Computed values

When AgSr2LiO4 in P4/mmm is calculated with DFT-r2SCAN, the electron band mass is 1.09 m_0.
When Ga2Zn6Ca3Sr in R3m is calculated with PET-OMat-S (machine-learned potential), the lowest zone-center optical phonon frequency (negative if imaginary) is 49.31 1/cm.
When Al2Pt2LaMg in P-3m1 is calculated with DFT-r2SCAN (remark: without LO-TO splitting), the highest Γ-point phonon frequency is 345 1/cm.
We ran PET-MAD-S 1.6 (machine-learned potential) on RuWN2 in P3m1 (remark: doubtful: it relaxed to a cell whose proportions differ from the given one's by over 8%) and found that its E_f is -0.01 eV atom⁻¹.